Calculated properties

Calculations on the etch step *HfCl + HCl(g) → *HfCl-Cl + H (on 1 O) (HCl splitting its H-Cl bond; once the site has reacted with 1 HCl) on clean monoclinic HfO<sub>2</sub>(-111) surface (periodic surface cell, 1.31 nm² in area) with HSE06-D3(BJ)//r2SCAN+rVV10 (remark: not checked against measurements; a higher saddle may lie on the way; a lower path may exist; the saddle covers only a later part of the step) yield a reaction barrier with respect to the path's starting point of 0.47 eV and a transition state energy with respect to the separated reactants of -0.78 eV.

Calculations on aluminum nitride in P6<sub>3</sub>mc, hexagonal (wurtzite-type, stretched along [2-1-13] with transverse and shear stresses relaxed to zero) with RPBE yield a true stress in tension at 15% strain of 33.6 GPa, a true stress in tension at 17.5% strain of 36.9 GPa, a true stress in tension at 20% strain of 39.3 GPa, a true stress in tension at 22.5% strain of 40.3 GPa and a true stress in tension at 25% strain of 39.4 GPa.